Calculated properties

- (110)-oriented silicon with hydrogen surface termination outside the reaction site, band of the rock of GeH3 bonded to Si (mixed with the motion of the slab's own bonds; 2 modes per cell) at the reacting site before the step GeH3* → GeH* + H2(g) (at two bonded surface atoms (Si-GeH3 and Si-H)), 1.3 nm² surface cell: r2SCAN+rVV10 harmonic wavenumber of the band's lowest mode 476 cm-1, harmonic wavenumber of the band's highest mode 483 cm-1
- hydrogen-terminated Si$_{0.5}$Ge$_{0.5}$(100) (2×1 reconstruction, one hydrogen atom at each end of every dimer), band of the bend of GeH bonded to three Si (mixed with the bend of GeH bonded to Ge and two Si; 2 modes per cell) at the reacting site before the step Si-H* + MoO2Cl2 → Si-MoO2Cl* + HCl, 1.2 nm² surface cell: r2SCAN+rVV10 (remark: one random arrangement of the alloy) harmonic wavenumber of the band's lowest mode 559 cm-1, harmonic wavenumber of the band's highest mode 573 cm-1